crystal & system & theory & remark & result \\
\hline
amorphous In-Ga oxide (In:Ga = 1:5) & Ga atom (bonded to 6 O; 3.93 Å from the defect) at an O vacancy (charge +2; the missing O was bonded to 3 Ga; nearest metals Ga at 1.6 Å, Ga at 2.0 Å, Ga at 2.1 Å, In at 2.9 Å and Ga at 3.6 Å) & r²SCAN & such values missed their lab check; a learned potential made the glass & ⁷¹Ga QCC (C_Q) -24.4 MHz; EFG tensor asymmetry 0.36 \\
a-In–Ga–Zn–O with cation ratio In:Ga:Zn = 2:3:1 & Ga atom (bonded to 5 O; 3.58 Å from the defect) at interstitial H (charge -1; as H on metal; nearest metals Zn at 1.6 Å, Zn at 1.8 Å, In at 2.6 Å, Ga at 3.1 Å and Ga at 3.4 Å) & LAK on r2SCAN geometries & such values missed their lab check; a learned potential made the glass; usually not the lowest form at this charge; includes a lasting rearrangement of the glass & ⁷¹Ga QCC (C_Q) 16.0 MHz \\
a-In–Ga–Zn–O with cation ratio In:Ga:Zn = 3:2:1 & Ga atom (neighbours O at 1.88, 1.94, 1.99, 2.14 and 2.19 Å; H at 1.73 Å; nearest metal In at 2.89 Å; 1.73 Å from the defect) at interstitial H (charge -1; as H on metal; nearest metals Ga at 1.7 Å, Ga at 1.9 Å, Ga at 2.8 Å, Ga at 2.9 Å and In at 3.3 Å) & r²SCAN & such values missed their lab check; a learned potential made the glass; usually not the lowest form at this charge & ⁷¹Ga QCC (C_Q) -20.4 MHz; EFG tensor asymmetry 0.41 \\
a-In–Ga–Zn–O with cation ratio In:Ga:Zn = 1:4:1 & Ga atom (bonded to 5 O; 3.47 Å from the defect) at an O vacancy holding two H (charge 0; as two H on metals; the missing O was bonded to 1 In, 1 Ga and 1 Zn; nearest metals Ga at 1.7 Å, Zn at 2.1 Å, In at 2.3 Å, Ga at 3.3 Å and Ga at 3.7 Å) & HSE06 on r2SCAN geometries & such values missed their lab check; a learned potential made the glass & ⁷¹Ga QCC (C_Q) 24.2 MHz \\